* amorphous SiO2 with 4.1 OH per nm², reaction SiMe2(nBu)(NMe2) → SiC8H21N(H)* (in which the surface's O-H bond parts, with what it took from the surface in brackets; SiMe2(nBu)(NMe2) = butyl(dimethylamino)dimethylsilane), 1.45 nm² cell: HSE06-D3(BJ)//r²SCAN+rVV10 (remark: r2SCAN+rVV10 missed its lab check on barriers; one patch of a glass that a learned potential made; the saddle may be that of another motion; the slab has a lower form) activation barrier (from the adsorbed state) 0.36 eV, transition-state energy (relative to the separated reactants) -0.93 eV
* slab of Si(110) whose top-layer atoms are each capped with one H, etch step (*Si)SiF3 + HF(g) + NH3(g) → *SiH + NH3(g) + SiF4(g) (HF breaking the last Si-Si back bond, with NH3 as the proton's relay; once the site has reacted with 2 HF), simulation cell of 1.25 nm²: HSE06-D3(BJ)//r²SCAN+rVV10 (remark: r2SCAN+rVV10 missed its lab check on barriers) activation barrier (from an intermediate) 0.36 eV, transition-state energy (relative to the separated reactants) -0.31 eV, overall barrier (largest rise from any state to a later one, desorption included) 0.59 eV